According to PBE+U, the aluminum tantalum oxide AlTaO4 [Cmc21] (remark: doubtful) has a me* of 2.25 m0.